[transition-state theory on r2SCAN+rVV10] Si(100)-2×1:H, with a single H on every dimer atom, Si2Cl6 adsorbed, cell footprint 1.18 nm², gas pressure set to 10 Pa (remark: not checked against measurements): log10 of the equilibrium fractional coverage by the intact molecule at 250 °C, ignoring reactions = -9.6
[transition-state theory on optB88-vdW//r2SCAN+rVV10] clean Cu(111), RuO4 adsorbed on a full inhibitor layer of benzotriazole (bound by benzotriazole → C6H4N3* + ½ H2; 4.7 per nm²), cell footprint 1.48 nm², gas pressure set to 10 Pa (remark: not checked against measurements; it binds more strongly between the inhibitors; the adsorbed precursor is ionized, so this holds only at about one per cell; with estimated vibrations): log10 of the equilibrium fractional coverage by the intact molecule at 250 °C, ignoring reactions = -4.9